(001)-oriented rock-salt MgO/BeO superlattice, 5 and 1 cation planes in turn, stress-free, space group P21, pseudocubic axes a ≤ b
functional: r2SCAN+rVV10
remark: not checked against measurements; functionals give different space groups
mean polar displacement of Mg along a: 0.000 Å
mean polar displacement of Mg along b: 0.048 Å
mean polar displacement of Mg along c: 0.000 Å
ionic polarization from formal charges: 18.2 μC/cm²